SiH3(NiPr2) on α-cristobalite SiO2(101) with 4.9 Si-CH3/nm², coverage 0.61 per nm², intact by RPBE-D3//r²SCAN+rVV10 (remark: not checked against measurements) => ΔE_ads (negative means binding) -0.45 eV